Simulation summary

- Si, substitutional Ni atom, charge -2, spin 1, about C3v symmetry, nucleus: Si with 4 Si at 2.35 to 2.36 Å, 6.02 Å from the atom with the most spin, mean of 3 alike: HSE06 hybrid DFT (remark: the isotropic part lacks core polarization) isotropic hyperfine interaction with the ²⁹Si nucleus -4.24 MHz, A_dip(²⁹Si) (A∥ = A_iso + 2A_dip) -0.52 MHz
- zinc-blende SiC, interstitial N, 3C polytype, charge +2, spin 1/2, about C2v symmetry, nucleus: Si with 4 C at 1.84 to 1.89 Å, 2.65 Å from the atom with the most spin, mean of 2 alike: PBEsol on HSE06 geometries (remark: the isotropic part lacks core polarization) isotropic hyperfine interaction with the ²⁹Si nucleus -49.5 MHz, A_dip(²⁹Si) (A∥ = A_iso + 2A_dip) -13.4 MHz
- beta-Si₃N₄ in P6₃/m, N antisite on the Si site, charge +2, spin 1/2, about Cs symmetry, nucleus: Si with 4 N at 1.73 to 1.75 Å, 3.35 Å from the atom with the most spin, mean of 2 alike: HSE06 hybrid DFT (remark: the isotropic part lacks core polarization) isotropic hyperfine interaction with the ²⁹Si nucleus 2.57 MHz, A_dip(²⁹Si) (A∥ = A_iso + 2A_dip) -0.59 MHz